{"compound": "IrRhPt10", "space_group": "I4/mmm", "system": "at 4.5 GPa", "method": "r²SCAN", "calculated energy gap [eV]": 0.0}
{"compound": "GaAlN2", "space_group": "R3m", "system": "ε_[11-20] = +1%, uniaxial", "method": "GGA-PBEsol", "mean atomic volume [Å³/atom]": 11}
{"compound": "BaBiO2I", "space_group": "I4mm", "system": "+6.75% shear strain between [100] and [001]", "method": "GGA-PBEsol", "remark": "without LO-TO splitting", "highest-frequency Γ mode without LO–TO splitting [cm^-1]": 398}
{"compound": "Mg2Hg3Zn3Te8", "space_group": "P3m1", "method": "r²SCAN", "CBM effective mass [m_0]": 0.07}
{"compound": "trirutile-type MgBi2O6", "system": "biaxial ε∥ = -0.5%, (001) plane", "method": "r2SCAN+SOC", "mean atomic volume [Å³/atom]": 13}
{"compound": "manganic fluoride (MnF3)", "space_group": "Pm-3m", "method": "LDA", "largest local magnetic moment (spin contribution) [μB]": 3.865, "observed": "MnF3 (monoclinic, C2/c): ordered moment 4 μB (for Mn, 4.2 K)"}
{"compound": "MgAg2SnS4", "space_group": "P-42m", "system": "biaxial ε∥ = -2%, (001) plane", "method": "r2SCAN+D3(BJ)-ATM", "mean atomic volume [Å³/atom]": 23}
{"compound": "Ba2Sc2Ag2SeS5", "space_group": "Cm", "method": "DD-RSH-CAM", "calculated smallest valence-to-conduction band gap at the same k-point [eV]": 2.017}
{"compound": "TiTaSi2", "space_group": "P2/m", "system": "constrained to the TiTaAl2 lattice", "method": "AM05", "calculated energy gap [eV]": 0.0}
{"compound": "Ti2CGe MAX phase", "space_group": "P63/mmc", "system": "+1% biaxial strain in the (10-10) plane", "method": "HSE06", "calculated energy gap [eV]": 0.0, "observed": "unstrained Ti2CGe (P63/mmc): band gap 0 eV (a metal, no gap)"}
{"compound": "Ti2SbS", "space_group": "R3m", "method": "GGA-PBEsol", "direction-averaged ρλ [10⁻¹⁶ Ω m²]": 12.58, "ρ0λ within the basal plane [10⁻¹⁶ Ω m²]": 11.97, "bulk resistivity × MFP, c direction [10⁻¹⁶ Ω m²]": 14.00, "Poisson's ratio (Hill)": 0.260, "isotropic aggregate VP [km/s]": 6.025, "transverse acoustic velocity vT in polycrystalline form [km/s]": 3.432}
{"compound": "YGe2", "space_group": "Fddd", "method": "BEEF-vdW", "density of states within about 0.4 eV of the Fermi energy [states/eV per atom]": 0.373}
{"compound": "Pt2CuAl", "space_group": "Pmmm", "method": "LDA", "mean atomic volume [Å³/atom]": 13}
{"compound": "Cs2WOCl5", "space_group": "I4mm", "method": "GGA-PBEsol", "single-crystal elastic constant C33 [GPa]": 19.56, "single-crystal elastic constant C44 [GPa]": 7.53, "Poisson's ratio (Hill)": 0.272, "isotropic aggregate VP [km/s]": 2.198, "transverse acoustic velocity vT in polycrystalline form [km/s]": 1.230, "Debye temperature from elastic wave velocities [K]": 133.2}
{"compound": "Ca2InNi2", "space_group": "Immm", "method": "PET-OMat-S (machine-learned potential)", "bulk modulus B [GPa]": 58}
{"compound": "VWCN", "space_group": "Pmn2_1", "method": "PET-OMAD-S (machine-learned potential)", "remark": "without LO-TO splitting", "highest-frequency Γ mode without LO–TO splitting [cm^-1]": 794}
{"compound": "In2BAlSb4", "space_group": "Pm", "method": "PET-MAD-S 1.6 (machine-learned potential)", "Debye temperature from elastic wave velocities [K]": 243.0}
{"compound": "W2GaC", "space_group": "R3m", "system": "+2.4% biaxial strain in the (0001) plane", "method": "r²SCAN", "density of states within about 0.2 eV of the Fermi energy [states/eV per atom]": 0.539, "average vF [10⁵ m/s]": 5.258, "average of the two in-plane principal stresses (tension taken as positive) [GPa]": 4.800}
{"compound": "Mg2BC2", "space_group": "I4/mmm", "method": "r²SCAN", "remark": "doubtful: the cell and its end members may not have kept one structure", "Mg2C3–Mg2B3 mixing energy (C2/m endmembers as reference) [meV/atom]": -172.7}
{"compound": "Ti2WCu", "space_group": "P4/mmm", "method": "r2SCAN-L", "ΔEf [eV per atom]": 0.0}
{"compound": "BaZr2As2", "space_group": "I4/mmm", "method": "r²SCAN", "density of states within about 0.2 eV of the Fermi energy [states/eV per atom]": 0.705, "intraband plasma frequency ωp (isotropic average) [eV]": 3.719, "basal-plane Drude plasma energy ħω_p [eV]": 3.870, "c-axis Drude plasma frequency [eV]": 3.396, "direction-averaged ρλ [10⁻¹⁶ Ω m²]": 16.30, "ρ0λ within the basal plane [10⁻¹⁶ Ω m²]": 14.99}
{"compound": "Ru3Zn", "space_group": "P4/mmm", "method": "GGA-PBEsol", "single-crystal elastic constant C13 [GPa]": 213.4, "single-crystal elastic constant C33 [GPa]": 290.5, "single-crystal elastic constant C44 [GPa]": 164.8, "Poisson's ratio (Hill)": 0.296, "isotropic aggregate VP [km/s]": 6.027, "transverse acoustic velocity vT in polycrystalline form [km/s]": 3.242}
{"compound": "Zr2TiN3", "space_group": "Immm", "method": "LDA", "calculated energy gap [eV]": 0.0}
{"compound": "moissanite-6H (carborundum)", "system": "biaxial ε∥ = +2.4%, (0001) plane", "method": "GW (G₀W₀@HSE06)", "calculated energy gap [eV]": 3.0, "observed": "unstrained SiC (6H, P63mc): band gap 3.02 eV"}
{"compound": "B2 CoGa", "space_group": "Pm-3m", "system": "+2% uniaxial strain along [001]", "method": "r²SCAN", "calculated energy gap [eV]": 0.0}
{"compound": "Nb2S", "space_group": "P4/nmm", "system": "ε_[110] = +1%, uniaxial", "method": "r2SCAN+D3(BJ)", "remark": "without LO-TO splitting", "highest-frequency Γ mode without LO–TO splitting [cm^-1]": 322}
{"compound": "Rb2K2Sr3CaBi4", "space_group": "Fmm2", "method": "r2SCAN+D3(BJ)", "mean atomic volume [Å³/atom]": 45}
{"compound": "Ta5Ru", "space_group": "Cmmm", "method": "r²SCAN", "remark": "without LO-TO splitting", "highest-frequency Γ mode without LO–TO splitting [cm^-1]": 200}
{"compound": "MgCuZnCdSe4", "space_group": "I-4", "system": "P = 6 GPa", "method": "PET-OMAD-S (machine-learned potential)", "mean atomic volume [Å³/atom]": 22}
{"compound": "Nb5Ni", "space_group": "Cmmm", "method": "HSE06", "calculated energy gap [eV]": 0.0}
{"compound": "MgHgSn2As3P", "space_group": "P1", "method": "PBEsol0+SOC", "calculated smallest valence-to-conduction band gap at the same k-point [eV]": 1.280}
{"compound": "BaCaW2S8", "space_group": "I-4", "method": "r2SCAN+D3(BJ)", "ΔEf [eV per atom]": -1.2}